{"compound": "ζ′-Au5Sn", "method": "AM05", "N(E) within ~0.4 eV of EF [states/eV per atom]": 0.263}